First-principles data

fcc Cu(111) with one surface Cu vacancy per cell, A = 89 Å² per surface cell
functional: r2SCAN meta-GGA
remark: not checked against measurements
fraction of reflected electrons that keep their in-plane wavevector: 0.81
fraction of electrons reflected into another band: 0.00

w-GaN with 12.5% Si and 4.17% compensating vacancies on the cation sublattice, no applied stress, one SQS realization with cell contents Ga40Si6N48
functional: DFT-LDA
remark: the same calculation in r2SCAN+rVV10 missed its lab check
optical permittivity perpendicular to c: 5.45
optical permittivity along c: 5.63

clean GaP(001)-2×4 with mixed dimers, reaction InCH3(g) → InCH3* (adsorption of a growth species), cell area 2.36 nm²
functional: HSE06-D3(BJ)//r2SCAN+rVV10
remark: not checked against measurements; a bond of the slab itself opens
adsorption energy (negative if bound): -1.78 eV

Cl-loss channel forming YCl(SH)⁻ in DEA to gaseous YCl2(SH)
functional: ωB97M-V//ωB97X-D3(BJ)
remark: not checked against measurements
thermochemical threshold energy at 0 K: 3.87 eV

the gas-phase addition WOF4 + HI → W(OH)F4I
functional: transition-state theory with Eckart tunneling on PW6B95-D3(BJ)//ωB97X-D3(BJ)
remark: not checked against measurements; may be far slower at low pressure
log10 of the rate constant in cm³ molecule⁻¹ s⁻¹ (100 °C, high-pressure limit): -26.0
log10 of the rate constant in cm³ molecule⁻¹ s⁻¹ (200 °C, high-pressure limit): -23.3
log10 of the rate constant in cm³ molecule⁻¹ s⁻¹ (300 °C, high-pressure limit): -21.5
log10 of the rate constant in cm³ molecule⁻¹ s⁻¹ (400 °C, high-pressure limit): -20.2

diamond cubic Si in Fd-3m, Pd migration by the interstitial mechanism, path: the lowest for long-range travel, charge 0
functional: r2SCAN meta-GGA
migration barrier: 0.14 eV

the Σ3 (111)[1-10] symmetric tilt grain boundary in bcc Mo, pulled along its normal at 0 K with the lateral lattice held, 30-site bicrystal 4.5 Å across at its narrowest with boundaries 14 Å apart, 520 eV cutoff, strain counted from the clean bicrystal's length, tension positive
functional: r2SCAN meta-GGA
normal stress (at 18% strain): 35.0 GPa
normal stress (at 21% strain): 37.5 GPa
normal stress (at 21.75% strain): 38.0 GPa

non-crystalline In-Ga oxide of metal composition In:Ga = 1:1, O atom (neighbours Ga at 2.01 Å (which has 5 O), In at 2.19 Å (5 O), In at 2.21 Å (6 O), Ga at 2.31 Å (4 O); 2.3 Å from the defect) at an O vacancy holding one H (charge +1; as H on metal; the missing O was bonded to 3 In and 1 Ga; nearest metals Ga at 1.8 Å, In at 2.3 Å, In at 2.4 Å, Ga at 3.2 Å and In at 3.3 Å)
functional: LAK ΔSCF on r2SCAN geometries
remark: not checked against measurements; a learned potential made the glass; without the cell's charged background, about 0.2 eV higher per unit of positive charge
core-level O 1s binding-energy shift (relative to its element's mean in the defect-free film): -0.11 eV

silylated SiO2 (α-cristobalite, (101) face) with 2.4 –OSi(CH₃)₃ and 2.4 residual OH per nm², O atom (in a molecule with no bond to the surface; bonded to H and C; donating an H bond to O) of intact adsorbed HCOOH, adsorption density 0.61 nm⁻²
functional: r2SCAN ΔSCF on r2SCAN+rVV10 geometries
remark: its lab check passed, but had no case like this; one of several forms of this termination; at best metastable, as a reacted form is lower
core-level O 1s binding energy (from the vacuum level of the adsorbate-free surface, calibrated to one measured line): 538.88 eV
core-level O 1s binding-energy shift (relative to the substrate's own line): 1.61 eV
initial-state part of the O 1s shift (relative to the substrate's own line): 1.27 eV
final-state (screening) part of the O 1s shift (relative to the substrate's own line): 0.34 eV

the transition state of the gas-phase reaction HfI4 + SiH3OH → Hf(OSiH3)I3 + HI, singlet path; second reactant: a molecular model of a lone silanol, in its smallest model; surface modeled: silica
functional: ωB97X-D3(BJ)
H-I distance (forming bond): 1.74 Å
H-I Mayer bond order (forming bond): 0.72

reaction H2* + Cl* → HCl* + H* on Si-terminated C49-TiSi2(021) (axes a < c < b)
functional: harmonic transition-state theory on rev-vdW-DF2
remark: this method missed its lab check on barriers
log10 of the forward rate constant in s⁻¹ (200 °C, per site at unit coverages): -4.8
log10 of the forward rate constant in s⁻¹ (300 °C, per site at unit coverages): -2.3
log10 of the forward rate constant in s⁻¹ (400 °C, per site at unit coverages): -0.6
log10 of the backward rate constant in s⁻¹ (300 °C, per site at unit coverages): 7.8

a-Si3N4 with an areal density of 4.3 per nm² for NH2 and 4.3 per nm² for NH, reaction [C4H11N]* + MoCl5 → [C4H11N]·MoCl5 at a full inhibitor layer of butylamine (bound by BuNH2 → C4H11N*; 1.7 per nm²), 1.16 nm² surface unit cell, gas-phase pressure of 10 Pa
functional: transition-state theory on HSE06-D3(BJ)//r2SCAN+rVV10
remark: not checked against measurements; an unconfirmed saddle; its edge-sharing tetrahedra may be unusually reactive; its electronic state is in doubt; one patch of a glass that a learned potential made; the slab has a lower form; with estimated vibrations
log10 of the net rate per site in s⁻¹, ignoring competing reactions (250 °C): -5.3
log10 of the net rate per site in s⁻¹, ignoring competing reactions (400 °C): -1.2
log10 of the net rate per site in s⁻¹, ignoring competing reactions (550 °C): 1.4

Nb-Be compound NbBe3 in R-3m, crystal structure from r2SCAN
functional: GGA-PBEsol
product ρλ of resistivity and mean free path (constant mean free path, along a): 17.2 ×10⁻¹⁶ Ω m²
product ρλ of resistivity and mean free path (constant mean free path, along c): 24.6 ×10⁻¹⁶ Ω m²
product ρλ of resistivity and mean free path (constant mean free path, from the conductivity's mean over directions): 19.1 ×10⁻¹⁶ Ω m²

zinc-blende AlP, N_{i}
functional: DD-RSH-CAM
remark: a lower state may be missing; this method missed its lab check
transition level above valence band (0/-1): 1.75 eV
transition level below conduction band (0/-1): 0.74 eV

polar orthorhombic (space group No. 29) ZrO2 with La on 6.25% of cation sites, compensating V_O on 1.56% and uncompensated V_O on 1.56% of O sites, mechanically free, single Zr30La2O62 SQS, monodomain, long axis as 1, polarization as 3, sign of P taken from the fluorite reference
functional: GGA-PBEsol
remark: not checked against measurements; the gap is narrow, which makes responses unsure
elastic constant C44: 77 GPa
elastic constant C55: 72 GPa
elastic constant C66: 101 GPa

amorphous HfO2 surface with an OH density of 6.7 nm⁻², reaction [C5H7O2]* + HfCp2Me2 → Me* + [C5H7O2]Hf(C5H5)2Me* (HfCp2Me2 = bis(cyclopentadienyl)dimethylhafnium) at a full inhibitor layer of acetylacetone (enol) (bound by Hacac + OH* → C5H7O2* + H2O; 3.3 per nm²), less one molecule per cell,, 1.19 nm² surface unit cell, gas-phase pressure of 10 Pa
functional: transition-state theory on r2SCAN+rVV10
remark: not checked against measurements; a product has no bond to the surface, and might desorb; an unconfirmed saddle; one patch of a glass that a learned potential made; the product can fall back, so it assumes a further step that takes 1 s; with estimated vibrations
log10 of the net rate per site in s⁻¹, ignoring competing reactions (150 °C): -17.0
log10 of the net rate per site in s⁻¹, ignoring competing reactions (250 °C): -16.8
log10 of the net rate per site in s⁻¹, ignoring competing reactions (350 °C): -16.6

the reaction Ti(N(CH3)2)2(NH3)Cl2* → Ti(N(CH3)2)2Cl2* + NH3* on N/Ti-terminated TiN(100)
functional: r2SCAN+rVV10//rev-vdW-DF2
remark: this method puts whole depositions too far uphill
reaction energy (each species adsorbed separately): 0.07 eV

amorphous InGaZnO_x (In/Ga/Zn molar ratio 5/1/3), Zn atom (bonded to 4 O; 3.64 Å from the defect) at interstitial H (charge -1; as H on metal; nearest metals Zn at 1.7 Å, In at 2.0 Å, In at 3.0 Å, Zn at 3.1 Å and In at 3.5 Å)
functional: LAK on r2SCAN geometries
remark: such values missed their lab check; a learned potential made the glass; usually not the lowest form at this charge
quadrupole coupling C_Q of ⁶⁷Zn: 28.2 MHz

gas-phase dissociative electron attachment e⁻ + SiMe2(tBu) → SiMe2 + tBu⁻
functional: ωB97M-V//ωB97X-D3(BJ)
remark: not checked against measurements
thermochemical threshold energy at 0 K: 2.29 eV

reaction cyclo[CH(SiH2)CHCHCHCH]* → cyclo[CH(SiH)CHCHCHCH]* + H* on Si-terminated ZrSi2(021) (axes c < a < b)
functional: harmonic transition-state theory on optB88-vdW//rev-vdW-DF2
remark: the same calculation in rev-vdW-DF2 missed its lab check on barriers
log10 of the forward rate constant in s⁻¹ (200 °C): 7.8
log10 of the forward rate constant in s⁻¹ (300 °C): 8.7
log10 of the forward rate constant in s⁻¹ (400 °C): 9.4
log10 of the backward rate constant in s⁻¹ (300 °C, per site at unit coverages): 6.9

gaseous ClCO, name: chloroformyl radical
functional: ωB97M-V without VV10//ωB97X-D3(BJ)
remark: not checked against measurements
mean static electronic polarizability: 4.68 Å³

reaction [Fe(H2O)6]³⁺ + C6H4N3⁻ ⇌ [Fe(C6H5N3)(OH)(H2O)4]²⁺ + H2O in aqueous solution, ligand, in any protonation state: benzotriazole
functional: PBE0-D3(BJ)/SMD//B3LYP-D4 with 12 explicit outer waters
remark: the same calculation in ωB97M-V/SMD missed its lab check; the method's mean absolute error on like measurements is 2.2 log units; a structure keeps a stray imaginary mode
log10 of the binding constant at 25 °C: 6.3

gaseous AlH(CH3O)(CH3)
functional: ωB97X-D3(BJ)
dipole moment: 0.31 D

B_Ta substitutional defect in amorphous Ta36Si14N50, average over sites
functional: r2SCAN meta-GGA
remark: a learned potential made the glass
Bader charge of B: 2.19 e
Bader volume of B: 2.3 Å³
magnetic moment of B: 0.0 μB
distance from B to its nearest atom: 1.47 Å